At the MACE-MPA-0 (machine-learned potential) level, Ge₃LaPt [No. 107] (remark: without LO-TO splitting) shows a top zone-centre optical mode of 218 cm^-1.

At the PET-OMAD-S (machine-learned potential) level, CdHgZn2S4 [P-42m] (+5.4% shear strain between [110] and [001]) (remark: without LO-TO splitting) shows a top zone-centre optical mode of 304 cm^-1.

At the PBEsol level, AlGaIn₂Se₄ [No. 1] shows an E_form of -0.51 eV per atom.

According to PBEsol, HfZn₂Zr [No. 99] has a product of resistivity and electron mean free path, averaged over directions of 12.10 10⁻¹⁶ Ω m², a ρ0λ within the basal plane of 9.213 10⁻¹⁶ Ω m², a ρλ figure of merit for c-axis transport of 32.32 10⁻¹⁶ Ω m², a Poisson's ratio (Hill) of 0.305, a polycrystalline longitudinal sound velocity of 4.277 km/s and a shear sound speed (polycrystalline) of 2.266 km/s.